formula & space group & theory & remark & result \\
\hline
C14H8Cl4N2OS & No. 2 & r²SCAN+rVV10 & - & computed direct band gap 3.01 eV \\
MnAlCm3S7 & No. 173 & HSE06 & - & computed direct band gap 2.94 eV; computed Eg (with SOC) 2.86 eV \\
Tl3Tm2BiTe6 & No. 12 & HSE06 & 4f levels left out & computed direct band gap 1.26 eV \\
Gd(SeO4)Cl & C2/m & HSE06 & - & computed direct band gap 4.62 eV \\